Computed values

compound & space group & case & method & remark & result \\
\hline
AgGaGeSe4 & I-4 & electrons & HSE06 with spin–orbit coupling & - & Seebeck coefficient α for a doping density of 1e+18/cm³ at 600 K -418 uV/K; Seebeck coefficient α for a doping density of 1e+19/cm³ at 600 K -234 uV/K; Seebeck coefficient α for a doping density of 1e+20/cm³ at 600 K -131 uV/K; Seebeck coefficient α for a doping density of 1e+21/cm³ at 600 K -83 uV/K \\
Y3ScO6 & Ia-3 & free holes & HSE06 with spin–orbit coupling & The holes are so heavy that they may hop rather than move in bands, which the calculation assumes & Seebeck coefficient α for a doping density of 1e+18/cm³ at 600 K 806 uV/K; Seebeck coefficient α for a doping density of 1e+19/cm³ at 600 K 608 uV/K; Seebeck coefficient α for a doping density of 1e+20/cm³ at 600 K 409 uV/K; Seebeck coefficient α for a doping density of 1e+21/cm³ at 600 K 210 uV/K \\
TeSe3O & P1 & n-type conduction & r2SCAN with spin–orbit coupling & - & Seebeck coefficient α for a doping density of 1e+18/cm³ at 600 K -718 uV/K; Seebeck coefficient α for a doping density of 1e+19/cm³ at 600 K -520 uV/K; Seebeck coefficient α for a doping density of 1e+20/cm³ at 600 K -322 uV/K; Seebeck coefficient α for a doping density of 1e+21/cm³ at 600 K -128 uV/K \\
NaTa3N5 & Cmcm & free holes & r2SCAN with spin–orbit coupling & The undoped crystal's own electrons and holes change the coefficient by 10 μV/K or more up to 10²¹ per cm³ at 300 K, up to 10²¹ at 600 K and up to 10²¹ at 900 K, and the second set's often at heavier doping and lower temperature too. Those values hang on the overlap, and on giving electrons and holes the same relaxation time. r2SCAN can close a real gap. HSE06 gives these bands no gap & Seebeck coefficient α for a doping density of 1e+18/cm³ at 600 K 9 uV/K; Seebeck coefficient α for a doping density of 1e+19/cm³ at 600 K 9 uV/K; Seebeck coefficient α for a doping density of 1e+20/cm³ at 600 K 8 uV/K; Seebeck coefficient α for a doping density of 1e+21/cm³ at 600 K 2 uV/K \\
hexagonal strontium nickelate & - & n-type conduction & HSE06 with spin–orbit coupling & - & Seebeck coefficient α for a doping density of 1e+18/cm³ at 600 K -776 uV/K; Seebeck coefficient α for a doping density of 1e+19/cm³ at 600 K -578 uV/K; Seebeck coefficient α for a doping density of 1e+20/cm³ at 600 K -380 uV/K; Seebeck coefficient α for a doping density of 1e+21/cm³ at 600 K -191 uV/K \\
ZnS2O7 (zinc disulfate) & P-1 & n-type conduction & r2SCAN with spin–orbit coupling & - & Seebeck coefficient α for a doping density of 1e+18/cm³ at 600 K -508 uV/K; Seebeck coefficient α for a doping density of 1e+19/cm³ at 600 K -312 uV/K; Seebeck coefficient α for a doping density of 1e+20/cm³ at 600 K -135 uV/K \\
CdAl4As4S & R3m & free holes & HSE06 with spin–orbit coupling & - & Seebeck coefficient α for a doping density of 1e+18/cm³ at 600 K 538 uV/K; Seebeck coefficient α for a doping density of 1e+19/cm³ at 600 K 343 uV/K; Seebeck coefficient α for a doping density of 1e+20/cm³ at 600 K 178 uV/K; Seebeck coefficient α for a doping density of 1e+21/cm³ at 600 K 80 uV/K \\
BaBiO(BO3) & Pnma & electrons & r2SCAN with spin–orbit coupling & - & Seebeck coefficient α for a doping density of 1e+18/cm³ at 600 K -713 uV/K; Seebeck coefficient α for a doping density of 1e+19/cm³ at 600 K -515 uV/K; Seebeck coefficient α for a doping density of 1e+20/cm³ at 600 K -322 uV/K; Seebeck coefficient α for a doping density of 1e+21/cm³ at 600 K -153 uV/K \\